First-principles data

The reaction C2H5S* → C2H5* + S* at a full inhibitor layer of diethyl disulfide (bound by Et2S2 → 2 C2H5S*; 2.5 per nm²) on bare Ru(0001) (1.57 nm² cell) was studied in RPBE//r2SCAN+rVV10 (remark: r2SCAN+rVV10 missed its lab check on layers' densities and losses; the products may lie far above their lowest places), where its ΔE_rxn (adsorbed products) equals 0.16 eV. The reaction Si-H* + Ru(PhEt)(Et-chd) → Si-Ru(PhEt)(Et-chd·H)* (Ru(PhEt)(Et-chd) = (1-ethyl-1,4-cyclohexadiene)(ethylbenzene)ruthenium) on (101) face of α-cristobalite (SiO2) bearing 4.9 silicon–hydrogen bonds per square nanometer (1.63 nm² periodic slab, gas held at 10 Pa) was studied in transition-state theory on HSE06-D3(BJ)//r2SCAN+rVV10 (remark: r2SCAN+rVV10 missed its lab check on sticking probabilities; a lower path may exist; with estimated vibrations), where its log10 k_fwd (k_fwd in s⁻¹, adsorbed reactant) at 250 °C equals -3.1. HfCl4 adsorbed on a full inhibitor layer of benzoic acid (bound by PhCOOH + OH* → C7H5O2* + H2O; 5.0 per nm²), less one molecule per cell, on amorphous HfO2 with 6.7 OH/nm² (1.19 nm² supercell) was studied in r2SCAN+rVV10 (remark: one patch of a glass that a learned potential made), where its nearest-neighbor distance from the molecule's Hf to inhibitor C equals 3.64 Å, its Hf height of the precursor above the pristine layer's top heavy atom equals -1.2 Å and its Bader charge of the adsorbate equals -0.02 e. The reaction [C2H5O]* + MoF6 → F* + [C2H5O]MoF5 at a full inhibitor layer of ethanol (bound by EtOH → C2H5O* + ½ H2; 6.7 per nm²) on bare W(110) (1.48 nm² cell) was studied in r2SCAN+rVV10, where its Bader charge on the reacting W atom in the transition state equals 0.29 e, its Bader charge on the reacting O atom in the transition state equals -1.18 e, its Bader charge on the reacting Mo atom in the transition state equals 2.14 e and its Bader charge on the reacting F atom in the transition state equals -0.70 e. Within transition-state theory on optB88-vdW//r2SCAN+rVV10, the reaction [C5H7O2]* + HfCp(OMe)3 → OMe* + [C5H7O2]Hf(C5H5)(OMe)2* (HfCp(OMe)3 = (cyclopentadienyl)trimethoxohafnium) at a full inhibitor layer of acetylacetone (enol) (bound by Hacac → C5H7O2* + ½ H2; 2.7 per nm²) on clean Cu(111) (1.48 nm² periodic slab, gas held at 10 Pa) (remark: not checked against measurements; a higher saddle may lie on the way; a product has no bond to the surface, and might desorb; an unconfirmed saddle; the product can fall back, so it assumes a further step that takes 1 s; with estimated vibrations) is found to have a log10 of net reaction events per site per second at 150 °C, disregarding competing reactions of -6.1, a log10 of net reaction events per site per second at 250 °C, disregarding competing reactions of -6.7 and a log10 of net reaction events per site per second at 350 °C, disregarding competing reactions of -8.2. Within transition-state theory on rev-vdW-DF2//r2SCAN+rVV10, the reaction Hf(OiPr)4 → HfC12H28O4(H)* (in which the surface's Si-H bond parts, with what it took from the surface in brackets; Hf(OiPr)4 = tetraisopropoxohafnium) on H/Si(100)-(2×1) at one H per dimer atom (2.36 nm² periodic slab, gas held at 10 Pa) (remark: this method missed its lab check on sticking probabilities; with estimated vibrations) is found to have a log10 k_fwd (k_fwd in s⁻¹, adsorbed reactant) at 250 °C of 3.0. The reaction CCTBA → Co2(CO)6* + C6H10* (CCTBA = dicobalt hexacarbonyl tert-butylacetylene) at a full inhibitor layer of aniline (bound by aniline → C6H6N* + ½ H2; 4.5 per nm²) on bare TiN(100) (1.78 nm² cell, gas at 10 Pa) was studied in transition-state theory on optB88-vdW//r2SCAN+rVV10 (remark: not checked against measurements; a surface atom is drawn up, over an unknown barrier; from a constrained structure, not a true saddle; its electronic state is in doubt; the final products' energy is unknown; the inhibitors move aside, over an unknown barrier; with estimated vibrations), where its log10 of net reaction events per site per second at 150 °C, disregarding competing reactions equals -57.5, its log10 of net reaction events per site per second at 250 °C, disregarding competing reactions equals -47.0 and its log10 of net reaction events per site per second at 350 °C, disregarding competing reactions equals -39.7. The reaction Mo(cht)(CO)3 → Mo(cht)(CO)2* + CO (Mo(cht)(CO)3 = tricarbonyl(cycloheptatriene)molybdenum) on amorphous WO3 surface bearing 4.1 OH groups per square nanometer, a model of the native oxide on W metal (1.46 nm² supercell) was studied in r2SCAN+rVV10 (remark: a structure isn't fully relaxed; one patch of a glass that a learned potential made), where its Mo–O separation at the saddle point for the bond that forms equals 2.31 Å, its Mo–C separation at the saddle point for the bond that breaks equals 2.82 Å and its TS imaginary frequency (lower bound) equals 89 cm-1. Within transition-state theory on rev-vdW-DF2//r2SCAN+rVV10, the reaction O-H* + MoO2Cl2 → O-MoO2Cl* + HCl at a full inhibitor layer of ethanol (bound by EtOH + OH* → C2H5O* + H2O; 3.4 per nm²) on a-MoO3 surface (4.1 OH nm⁻²) representing the native oxide of molybdenum (1.46 nm² periodic slab, gas held at 10 Pa) (remark: not checked against measurements; from a constrained structure, not a true saddle; one patch of a glass that a learned potential made; with estimated vibrations) is found to have a log10 k_fwd (k_fwd in s⁻¹, adsorbed reactant) at 400 °C of 6.6. Within transition-state theory on optB88-vdW//r2SCAN+rVV10, the reaction F* + Hf(NEtMe)4 → NEtMe* + HfF(NEtMe)3 (Hf(NEtMe)4 = tetrakis(ethylmethylamido)hafnium) on amorphous Si3N4 with 4.3 F and 4.3 NH per nm² (1.16 nm² cell, gas at 10 Pa) (remark: r2SCAN+rVV10 missed its lab check on sticking probabilities; crowded by its periodic images; its edge-sharing tetrahedra may be unusually reactive; one patch of a glass that a learned potential made; the slab has a lower form; with estimated vibrations) is found to have a log10 k_fwd (k_fwd in s⁻¹, adsorbed reactant) at 250 °C of 3.5. Within optB88-vdW//r2SCAN+rVV10, the reaction CH3O3S* → CH3* + O3S* at a full inhibitor layer of methanesulfonic acid (bound by MeSO3H → CH3SO3* + ½ H2; 5.9 per nm²) on clean Mo(110) (1.54 nm² supercell) (remark: r2SCAN+rVV10 missed its lab check on layers' densities and losses; from a constrained structure, not a true saddle; its electronic state is in doubt; other bonds change too; the path was followed in a higher electronic state; the saddle may be that of another motion) is found to have an energy barrier of 1.26 eV. The reaction MoO2Br2 → MoO2Br* + Br* on disordered RuO2 on Ru(0001) with an OH density of 3.8 nm⁻² (ruthenium native-oxide model) (1.57 nm² supercell) was studied in optB88-vdW//r2SCAN+rVV10 (remark: r2SCAN+rVV10 missed its lab check on barriers; includes a change of the surface's moments; its electronic state is in doubt; one patch of a glass that a learned potential made; the adsorbed molecule has a nearly broken bond; the saddle may be that of another motion), where its transition-state energy relative to the adsorbed state equals 1.06 eV.